Computed values

Crystal; Symmetry; Case; Theory; Result
ZrMoN; P4/nmm; -; DFT (r2SCAN); "electrical resistivity of a square nanowire 8 nm wide at 300 K (r2SCAN, with any SOC correction) 36.4 μΩ·cm; Drude relaxation time at 300 K (r2SCAN, with any spin-orbit correction) 10.1 fs; phonon contribution to the resistivity at 77 K from Ziman's formula with the r2SCAN functional and any spin-orbit coupling (SOC) correction 1.71 μΩ·cm; plasma frequency ωp (r²SCAN, with any spin-orbit correction) 5.01 eV; relative increase in electron-phonon resistivity with temperature at 300 K in r²SCAN (spin-orbit correction included, if any) 0.423 % per K; ρ_max/ρ_min over directions (r2SCAN, SOC-corrected where applicable) 1.15"
Cu2Al3; P-3m1; spin-orbit: if heavy; DFT (r2SCAN); electrical resistivity of a square nanowire 8 nm wide at 300 K (r2SCAN, with any SOC correction) 24.0 μΩ·cm
LaZr4N5; I4/m; -; DFT (r2SCAN); "electrical resistivity of a square nanowire 8 nm wide at 300 K (r2SCAN, with any SOC correction) 34.6 μΩ·cm; Drude relaxation time at 300 K 4.45 fs; phonon contribution to the resistivity at 77 K from Ziman's formula with the r2SCAN functional and any spin-orbit coupling (SOC) correction 2.80 μΩ·cm; plasma energy ħω_p (r2SCAN) 6.55 eV; relative increase in electron-phonon resistivity with temperature at 300 K in r²SCAN (spin-orbit correction included, if any) 0.408 % per K; ρ_max/ρ_min over directions (r2SCAN, SOC-corrected where applicable) 1.03"
Sc2Zr2N3; C2/m; -; DFT (r2SCAN); "electrical resistivity of a square nanowire 8 nm wide at 300 K (r2SCAN, with any SOC correction) 62.8 μΩ·cm; Drude relaxation time at 300 K (r2SCAN, with any spin-orbit correction) 13.6 fs; phonon contribution to the resistivity at 77 K from Ziman's formula with the r2SCAN functional and any spin-orbit coupling (SOC) correction 3.02 μΩ·cm; plasma frequency ωp (r²SCAN, with any spin-orbit correction) 3.03 eV; phonon-limited (1/ρ)(dρ/dT) at T = 300 K 0.442 % per K; ρ_max/ρ_min over directions (r2SCAN, SOC-corrected where applicable) 1.39"
YSc4O; Cmcm; -; DFT (r2SCAN); "electrical resistivity of a square nanowire 8 nm wide at 300 K (r2SCAN, with any SOC correction) 85.9 μΩ·cm; Drude relaxation time at 300 K (r2SCAN, with any spin-orbit correction) 8.5 fs; phonon contribution to the resistivity at 77 K from Ziman's formula with the r2SCAN functional and any spin-orbit coupling (SOC) correction 18.01 μΩ·cm; plasma frequency ωp (r²SCAN, with any spin-orbit correction) 2.25 eV; phonon-limited (1/ρ)(dρ/dT) at T = 300 K 0.364 % per K; ρ_max/ρ_min over directions (r2SCAN, SOC-corrected where applicable) 2.11"
AuCu3-type YIn3; Pm-3m; -; DFT (r2SCAN); "electrical resistivity of a square nanowire 8 nm wide at 300 K (r2SCAN, with any SOC correction) 28.4 μΩ·cm; Drude relaxation time at 300 K (r2SCAN, with any spin-orbit correction) 8.5 fs; phonon contribution to the resistivity at 77 K from Ziman's formula with the r2SCAN functional and any spin-orbit coupling (SOC) correction 2.66 μΩ·cm; plasma frequency ωp (r²SCAN, with any spin-orbit correction) 6.56 eV; relative increase in electron-phonon resistivity with temperature at 300 K in r²SCAN (spin-orbit correction included, if any) 0.347 % per K; ρ_max/ρ_min over directions (r2SCAN, SOC-corrected where applicable) 1.00"
CaIn2; P63/mmc; -; DFT (r2SCAN); "electrical resistivity of a square nanowire 8 nm wide at 300 K (r2SCAN, with any SOC correction) 85.0 μΩ·cm; Drude relaxation time at 300 K (r2SCAN, with any spin-orbit correction) 38.9 fs; phonon contribution to the resistivity at 77 K from Ziman's formula with the r2SCAN functional and any spin-orbit coupling (SOC) correction 5.90 μΩ·cm; plasma frequency ωp (r²SCAN, with any spin-orbit correction) 2.02 eV; relative increase in electron-phonon resistivity with temperature at 300 K in r²SCAN (spin-orbit correction included, if any) 0.349 % per K; electrical resistivity anisotropy ratio (max/min) 2.21"
Ti2GaN MAX phase; -; -; DFT (r2SCAN); "electrical resistivity of a square nanowire 8 nm wide at 300 K (r2SCAN, with any SOC correction) 33.7 μΩ·cm; Drude relaxation time at 300 K (r2SCAN, with any spin-orbit correction) 15.7 fs; resistivity due to phonon scattering at 77 K, calculated with Ziman's formula 2.07 μΩ·cm; plasma frequency ωp (r²SCAN, with any spin-orbit correction) 3.77 eV; relative increase in electron-phonon resistivity with temperature at 300 K in r²SCAN (spin-orbit correction included, if any) 0.423 % per K; ρ_max/ρ_min over directions (r2SCAN, SOC-corrected where applicable) 1.14"
Sc4GaS3; I4/mmm; -; DFT (r2SCAN); "electrical resistivity of a square nanowire 8 nm wide at 300 K (r2SCAN, with any SOC correction) 51.1 μΩ·cm; Drude relaxation time at 300 K 17.9 fs; phonon contribution to the resistivity at 77 K from Ziman's formula with the r2SCAN functional and any spin-orbit coupling (SOC) correction 2.36 μΩ·cm; plasma energy ħω_p (r2SCAN) 3.39 eV; relative increase in electron-phonon resistivity with temperature at 300 K in r²SCAN (spin-orbit correction included, if any) 0.391 % per K; ρ_max/ρ_min over directions (r2SCAN, SOC-corrected where applicable) 1.02"
Ti3GeN2; P63/mmc; -; DFT (r2SCAN); "electrical resistivity of a square nanowire 8 nm wide at 300 K (r2SCAN, with any SOC correction) 56.4 μΩ·cm; Drude relaxation time at 300 K (r2SCAN, with any spin-orbit correction) 8.7 fs; phonon contribution to the resistivity at 77 K from Ziman's formula with the r2SCAN functional and any spin-orbit coupling (SOC) correction 3.51 μΩ·cm; plasma frequency ωp (r²SCAN, with any spin-orbit correction) 3.62 eV; relative increase in electron-phonon resistivity with temperature at 300 K in r²SCAN (spin-orbit correction included, if any) 0.437 % per K; ρ_max/ρ_min over directions (r2SCAN, SOC-corrected where applicable) 1.16"
Zr2TcIn; P4/mmm; -; DFT (r2SCAN); "electrical resistivity of a square nanowire 8 nm wide at 300 K (r2SCAN, with any SOC correction) 64.4 μΩ·cm; Drude relaxation time at 300 K (r2SCAN, with any spin-orbit correction) 22.6 fs; phonon contribution to the resistivity at 77 K from Ziman's formula with the r2SCAN functional and any spin-orbit coupling (SOC) correction 5.15 μΩ·cm; plasma frequency ωp (r²SCAN, with any spin-orbit correction) 2.58 eV; relative increase in electron-phonon resistivity with temperature at 300 K in r²SCAN (spin-orbit correction included, if any) 0.361 % per K; electrical resistivity anisotropy ratio (max/min) 1.13"
Ti6ON2; Pnnm; spin-orbit: if heavy; DFT (r2SCAN); electrical resistivity of a square nanowire 8 nm wide at 300 K (r2SCAN, with any SOC correction) 30.2 μΩ·cm
MgSc2S3; Immm; spin-orbit: if heavy; DFT (r2SCAN); electrical resistivity of a square nanowire 8 nm wide at 300 K (r2SCAN, with any SOC correction) 34.5 μΩ·cm
Sc4ZrN4; I4/m; -; DFT (r2SCAN); "electrical resistivity of a square nanowire 8 nm wide at 300 K (r2SCAN, with any SOC correction) 47.7 μΩ·cm; Drude relaxation time at 300 K (r2SCAN, with any spin-orbit correction) 16.3 fs; resistivity due to phonon scattering at 77 K, calculated with Ziman's formula 1.32 μΩ·cm; plasma frequency ωp (r²SCAN, with any spin-orbit correction) 3.33 eV; relative increase in electron-phonon resistivity with temperature at 300 K in r²SCAN (spin-orbit correction included, if any) 0.485 % per K; ρ_max/ρ_min over directions (r2SCAN, SOC-corrected where applicable) 1.65"
ErPdIn; P-62m; -; DFT (r2SCAN); "electrical resistivity of a square nanowire 8 nm wide at 300 K (r2SCAN, with any SOC correction) 32.4 μΩ·cm; Drude relaxation time at 300 K (r2SCAN, with any spin-orbit correction) 6.7 fs; resistivity due to phonon scattering at 77 K, calculated with Ziman's formula 10.06 μΩ·cm; plasma frequency ωp (r²SCAN, with any spin-orbit correction) 3.91 eV; relative increase in electron-phonon resistivity with temperature at 300 K in r²SCAN (spin-orbit correction included, if any) 0.344 % per K; ρ_max/ρ_min over directions (r2SCAN, SOC-corrected where applicable) 2.62"
MgZr4N5; I4/m; -; DFT (r2SCAN); "electrical resistivity of a square nanowire 8 nm wide at 300 K (r2SCAN, with any SOC correction) 18.4 μΩ·cm; Drude relaxation time at 300 K (r2SCAN, with any spin-orbit correction) 7.6 fs; phonon contribution to the resistivity at 77 K from Ziman's formula with the r2SCAN functional and any spin-orbit coupling (SOC) correction 1.46 μΩ·cm; plasma frequency ωp (r²SCAN, with any spin-orbit correction) 5.86 eV; relative increase in electron-phonon resistivity with temperature at 300 K in r²SCAN (spin-orbit correction included, if any) 0.446 % per K; ρ_max/ρ_min over directions (r2SCAN, SOC-corrected where applicable) 1.97"